Simulation summary

- TiS (P63/mmc), -1.6% biaxial strain in the (10-10) plane: r2SCAN+rVV10 mean Fermi velocity ⟨vF⟩ 2.861 10⁵ m/s, E_strain 6.344 meV per atom, ⟨σ∥⟩ (tension positive) -4.423 GPa
- Al2CuPt (Cmmm): vdW-DF-cx (remark: doubtful) mean Fermi velocity ⟨vF⟩ 10.48 10⁵ m/s